Compound & Case & Functional & Remark & ¹¹⁵In nuclear quadrupole coupling constant (C_Q) [MHz] \\
\hline
low-density amorphous InGaZnO₄ (4.75 g/cm³) & In atom (bonded to 5 O; 3.90 Å from the defect) at an O vacancy (charge +2; the missing O was bonded to 1 In and 2 Ga; nearest metals Ga at 1.9 Å, Ga at 2.0 Å, In at 2.4 Å, Ga at 3.3 Å and Ga at 3.5 Å) & LAK on r2SCAN geometries & such values missed their lab check, which had only other elements; a learned potential made the glass & -183 \\